Simulation summary

According to DFT (r2SCAN), Hf4ZrMnSb2 (I4/mcm) has a ρλ along the worst axis of 29.3 ×10⁻¹⁶ Ω m² and a current spin polarisation P of -40 %.